Simulation summary

[DFT-r2SCAN] LaAuIn₃ (I4mm): nearest neighbours (Au–In) = 2.64 Å, nearest neighbours (La–In) = 3.47 Å
[r²SCAN+rVV10 shifted to the HSE06 gap] Rb8O3Cl2 (C2/m): refractive index at long wavelengths = 1.65, electronic permittivity = 2.74, refractive index at 589 nm = 1.80, birefringence at long wavelengths = 0.025, birefringence at 589 nm = 0.075, onset of direct absorption at 1 per μm = 2.21 eV
[DFT-r2SCAN] Pd₅TlP (P4/mmm): absorption of a small sphere in water (400 to 700 nm) = 17 μm²/μm³, absorption of a small sphere in water (700 to 1350 nm) = 3.8 μm²/μm³
[r²SCAN+U+rVV10] PbCu2MnCl8 (P-1): sizes of spin moments (with spin-orbit coupling, Cu) = 0.44 μB, sizes of spin moments (with spin-orbit coupling, Mn) = 4.03 μB, net spin moment (with spin-orbit coupling) = 3.00 μB per formula unit
[DFT-r2SCAN] NaBaPt₂Pb₄ (Amm2): mean Bader basin volume (Na) = 10.9 Å³, mean Bader basin volume (Ba) = 27.2 Å³, mean Bader basin volume (Pt) = 28.2 Å³, mean Bader basin volume (Pb) = 30.6 Å³
[r²SCAN+rVV10] Ag2CdSnSe4 (I-42m): electron mass (in the ab plane) = 0.046 m_e, electron mass (along c) = 0.078 m_e
[DFT-r2SCAN] Mg3Sn5 (P4/mmm): colour CIELAB (L*) = 93, colour CIELAB (a*) = 0.00, colour CIELAB (b*) = 1, colour CIELAB (C*) = 1
[DFT-r2SCAN] Zr₃Pd₄Zn₂ (C2/m): reflectance (450 nm) = 41 %, reflectance (550 nm) = 47 %, reflectance (633 nm) = 53 %, reflectance (650 nm) = 53 %
[DFT-r2SCAN] Ba₂Ga₅Sn₃ (P-4m2): energy of formation = -0.40 eV/atom
[DFT-r2SCAN] Hf₅Co₄Pd (P4/mmm): log moment slope with log volume = 1.56, hydrostatic bulk modulus = 152 GPa
[r²SCAN+rVV10] Y₁₀Os₂Br₁₅ (P-1): states at the Fermi level = 0.11 per eV per atom
[r²SCAN+rVV10] KAuS (Cmcm): electrons per atom (filled shells, K 3p) = 6.0, band centre from the valence band top (filled shells, K 3p) = -13.73 eV, electrons per atom (filled shells, Au 5d) = 9.6, band centre from the valence band top (filled shells, Au 5d) = -3.44 eV, electrons per atom (filled shells, S 3p) = 5.0, band centre from the valence band top (filled shells, S 3p) = -2.65 eV
[DFT-r2SCAN] VRh₄Pt (Cmmm): states at the Fermi level per eV per atom of its element (V 3d) = 0.59, states at the Fermi level per eV per atom of its element (Rh 4d) = 0.72, states at the Fermi level per eV per atom of its element (Pt 5d) = 0.39
[DFT-r2SCAN] V₃Ru₃Pt₂ (Pmmm) (remark: metallic, and in good metals electrons carry most of the heat): bulk over shear modulus = 1.78, longitudinal sound speed = 5.93 km/s, transverse sound speed = 3.36 km/s, mean sound speed = 3.74 km/s, Debye temperature = 463 K, minimum lattice thermal conductivity = 1.2 W/(m K)
[r²SCAN+rVV10] Tm₃Sb (P4₂/n): net spin moment without 4f moments (with spin-orbit coupling) = 0.65 μB per formula unit
[r²SCAN+rVV10] Cs₃Pm₃PaS₈ (R-3m): net moment without 4f moments = 1 μB per formula unit, magnetisation without 4f moments = 0.024 T